HfW<sub>2</sub>TiSi<sub>4</sub> in Pm, #6 was studied in DFT (PBEsol), where its bulk modulus equals 190 GPa.
Within PET-OMat-S (machine-learned potential), FeGa<sub>2</sub>Se<sub>4</sub> in I-42m, #121 is found to have a bulk modulus of 37 GPa.
Within HSE06 hybrid DFT, Ta2Nb3W in R-3m is found to have a bulk modulus of 217 GPa.
Au<sub>6</sub>ZnCu<sub>2</sub> in P-1, #2 was studied in DFT (PBEsol), where its bulk modulus equals 164 GPa.
Within DFT (PBEsol), Y<sub>2</sub>Zn<sub>2</sub>NiPtGe<sub>4</sub> in C222, #21 is found to have a bulk modulus of 117 GPa.
Within HSE06 hybrid DFT, Al5GaSn in P4/mmm is found to have a bulk modulus of 66 GPa.
Au3Zn in P-6m2 was studied in optB86b-vdW, where its bulk modulus equals 140 GPa.
Within PET-OMAD-S (machine-learned potential), Hf3NbN4 in I4/mmm is found to have a bulk modulus of 255 GPa.
ordered GaP<sub>0.6</sub>Sb<sub>0.4</sub> in Imm2, #44 was studied in DFT (PBEsol), where its bulk modulus equals 68 GPa.
Within PET-MAD-S 1.6 (machine-learned potential), LuTiN<sub>2</sub> in R-3m, #166 is found to have a bulk modulus of 213 GPa.
Within PET-OMat-S (machine-learned potential), TiNbSiC in P-3m1, #164 is found to have a bulk modulus of 177 GPa.
Mg2HgZn3S6 in P3m1 was studied in DFT (PBEsol), where its bulk modulus equals 67 GPa.
Ti6TaAlC4 in P-6m2 was studied in PET-MAD-S 1.6 (machine-learned potential), where its bulk modulus equals 166 GPa.
Ba<sub>2</sub>CuO<sub>2</sub>F in R-3m, #166 was studied in LDA+U, where its bulk modulus equals 57 GPa.
Within DFT (PBEsol), CaMg<sub>2</sub>AsP in P3m1, #156 (superlattice period 1 + 1) is found to have a bulk modulus of 57 GPa.
Within LDA+SOC, IrRhCdIn in F-43m, #216 is found to have a bulk modulus of 200 GPa.